Computed values

Task: estimate the r2SCAN with HSE06 band edges result for AuCu on α-Ga2O3(11-20) (remark: this method failed its lab check).
Answer: n-type Schottky barrier height 1.05 eV and p-type Schottky barrier height 3.58 eV

Q: What does r2SCAN with HSE06 band edges give for the YGe/silicon(110) contact?
A: The n-type Schottky barrier height is 0.24 eV and the p-type Schottky barrier height is 0.88 eV.

Task: estimate the r2SCAN with HSE06 band edges result for the diplatinum silicide/Ga2AsSb(001) contact (remark: this method failed a lab check: a barrier's change between two contacts on one III–V crystal; this method failed a lab check: a barrier's change between two nitrides or other such compounds on Si or Ge).
Answer: n-type Schottky barrier height 0.12 eV and p-type Schottky barrier height 0.29 eV

Q: What does r2SCAN+rVV10 with HSE06 band edges give for an orthorhombic platinum silicide (011)/monoclinic xenon tetrafluoride (100) stack (remark: this method failed a lab check: a barrier's change between two metals on one substrate)?
A: The n-type Schottky barrier height is 1.12 eV and the p-type Schottky barrier height is 3.52 eV.